{"compound": "BaNi₂Sb₂", "space_group": "I4/mmm", "method": "r2SCAN+SOC", "electronic density of states near the Fermi level (within about 0.2 eV) [states/eV per atom]": 0.542}
{"compound": "MgIn₂S₃", "space_group": "P3̄m1", "method": "PET-OMat-S (machine-learned potential)", "remark": "without LO-TO splitting", "highest phonon wavenumber at q = 0 (without LO–TO splitting) [cm^-1]": 247}
{"compound": "Na2TaBiSe6", "space_group": "R-3", "method": "LDA", "remark": "doubtful", "electronic density of states near the Fermi level (within about 0.2 eV) [states/eV per atom]": 0.571}
{"compound": "PbCd6S7", "space_group": "R3m", "method": "PBEsol", "electron effective mass [m_e]": 0.20}
{"compound": "C₃H₆N₂S", "space_group": "P2₁/c", "system": "external pressure of 1 GPa", "method": "LDA", "remark": "doubtful: the cells may differ in a second way, such as a distortion that only some of them made, so their differences needn't come from the stated change", "calculated direct band gap [eV]": 3.233}
{"compound": "LiNbOsSn", "space_group": "F4̄3m", "method": "PBEsol", "elastic stiffness constant C44 [GPa]": 105.9, "Poisson's ratio (Voigt–Reuss–Hill average)": 0.305, "longitudinal sound speed in the polycrystalline material [km s⁻¹]": 5.151, "v_t (polycrystal) [km s⁻¹]": 2.728, "Θ_D (elastic) [K]": 363.5}
{"compound": "TaZr₂C", "space_group": "Cmmm", "method": "r2SCAN", "average volume per atom [Å³ per atom]": 17.7}
{"compound": "HfTiSSe3", "space_group": "Pm", "system": "+4.5% shear strain between [010] and [100]", "method": "vdW-DF-C09", "electronic density of states near the Fermi level (within about 0.2 eV) [states/eV per atom]": 0.127}